{"compound": "substrate-free HfO2 film with a thickness of 6 cation layers, cut parallel to the (001) plane of the polar Pca21 crystal", "system": "c as the polar axis, each termination takes up 1 H2O per cell of area 26 Å², terminations named for their as-cleaved polarity", "method": "PBEsol on r2SCAN+rVV10 geometries", "remark": "not checked against measurements", "E_rel of the parent crystal (reference: bulk monoclinic P21/c) [meV per cation]": 60.0}